Computed values

cubic diamond (carbon), Nb substitutional, charge -1, spin 1, about Td symmetry, nucleus: C with 3 C at 1.49 Å and 1 Nb at 1.90 Å, 1.9 Å from the atom with the most spin, mean of 4 alike | DFT-HSE06 | ¹³C Fermi contact term a -11.8 MHz | dipolar part of the ¹³C hyperfine interaction, (A∥ − A_iso)/2 0.28 MHz | atomic spin population (Voronoi partitioning) 0.049 electrons | l = 0 projected spin population in the atom's PAW sphere -0.004 electrons | net p-electron spin within the atom's projector augmented-wave sphere -0.022 electrons
4H-SiC (P63mc), Ir on Si's site, 4H polytype, charge 0, spin 1/2, on the hexagonal site of Si, about Cs symmetry, nucleus: C with 4 Si at 1.87 to 1.88 Å, 4.79 Å from the atom with the most spin | DD-PBE0 on HSE06 geometries | ¹³C Fermi contact term a 11.1 MHz | dipolar part of the ¹³C hyperfine interaction, (A∥ − A_iso)/2 1.28 MHz | atomic spin population (Voronoi partitioning) 0.014 electrons
polar orthorhombic hafnium dioxide (No. 29), C–Zr defect pair (C(O)–Zr(Hf)), charge -1, spin 1/2, on the O site with 4 Hf at a mean 2.18 Å, about C1 symmetry, nucleus: C with 3 Hf at 2.13 to 2.22 Å and 1 Zr at 2.19 Å, part of the defect and with the most spin | DFT-HSE06 (remark: this charge is never the stable one; the electron may be partly the host's own) | ¹³C Fermi contact term a 29.5 MHz | dipolar part of the ¹³C hyperfine interaction, (A∥ − A_iso)/2 58.5 MHz | atomic spin population (Voronoi partitioning) 0.669 electrons | l = 0 projected spin population in the atom's PAW sphere 0.016 electrons | net p-electron spin within the atom's projector augmented-wave sphere 0.339 electrons